Simulation summary

With r²SCAN+rVV10, we obtain for interstitial Ca in HgCdTe2 (R3m) a change in total magnetic moment of the cell on adding one Ca atom of 0.00 Bohr magnetons.